At the DFT (PBEsol) level, Sc2Pd3In2 (R-3m) shows a mean atomic volume of 19 Å^3/atom.
According to DFT-LDA, RuCuZn2 (Fm-3m) has a D(E) averaged from about 0.2 eV below to about 0.2 eV above E_F of 0.270 states/eV per atom and an average v_F of 6.719 10⁵ m/s.
At the r2SCAN+D3(BJ) level, In4Se3S (R3m) ([11-20] axis strained uniaxially by +1%) shows a lowest optical phonon frequency at Γ (imaginary shown as negative) of 18.07 cm⁻¹.
At the DFT (PBEsol) level, Ag3Te2 (P4mm) shows a lowest optical phonon frequency at Γ (imaginary shown as negative) of 56.46 cm⁻¹, a phonon-limited in-plane resistivity ρ_ab at 300 K of 29.32 uOhm cm, a c-axis resistivity due to electron-phonon scattering at 300 K of 38.62 uOhm cm, an electron-phonon mass enhancement parameter λ of 0.302 and an electronic mean free path at T = 300 K of 7.218 nm.
At the DFT (PBEsol) level, V4InGeN2 (P-6m2) shows a C33 of 301.2 GPa, a C44 of 118.9 GPa, a polycrystalline Poisson's ratio ν (Hill average) of 0.286, an isotropic aggregate V_P of 6.582 km s⁻¹, a transverse elastic wave velocity in the polycrystal of 3.604 km s⁻¹ and a Debye temperature from elastic wave velocities of 521.6 K.
According to r2SCAN meta-GGA, Sr2Li2HfSe5 (C2/m) has a calculated band gap of 1.0 eV.
At the MACE-MPA-0 (machine-learned potential) level, La2Si3 (Imm2) shows a mean atomic volume of 25 Å^3/atom.
At the MS1 level, NaGaGeO4 (I-4) shows a mean atomic volume of 14 Å^3/atom.
According to HSE06 hybrid DFT, B3As2Sb (I-4m2) (under an applied pressure of 2.5 GPa) has a calculated band gap of 1.5 eV.
At the PBEsol+DMFT level, MgYScCo2 (I-4m2) shows a max. long-lived d moment (PM state) of 0.243 μB, a largest instantaneous d-shell magnetic moment of 1.408 μB and a quasiparticle mass enhancement of 1.260.
According to DFT (PBEsol), Ru2Ni (P-3m1) (+2.4% biaxial strain in the (0001) plane) has an ab-plane ρ × λ of 3.843 10⁻¹⁶ Ω m², a ρ_0λ along c of 6.577 10⁻¹⁶ Ω m², a strain energy of 27.78 meV/atom and an average in-plane normal stress (+ tensile, − compressive) of 14.03 GPa.
According to HSE06 hybrid DFT, Lu3ScS8 (P1) has a CBM effective mass of 0.43 m0.
At the DFT (PBEsol) level, Cs2KRhH6 (Fm-3m) shows an enthalpy of formation of -0.4 eV per atom.
According to SevenNet-0 (machine-learned potential), Mg2PtSn (P6_3/mmc) (remark: without LO-TO splitting) has an ω_max(Γ) of 291 cm⁻¹.
According to HSE06 hybrid DFT, Y3N2 (R-3m) has an enthalpy of formation of -1.4 eV per atom.
At the LAK level, CsTlInNbTe4 (I222) shows a CBM effective mass of 0.92 m0.